Compound & Space group & Case & Theory & Result \\
\hline
Ba2Au2Zn & C2/m & - & DFT-HSE06 & average DOS within approximately ±0.2 eV of the Fermi level 0.582 states/eV per atom \\
K$_{2}$HgSiTe$_{4}$ & I$\bar{4}$2m, tetragonal & ε_[001] = +1.5%, uniaxial & DFT-HSE06 & average lateral strain -0.247 % \\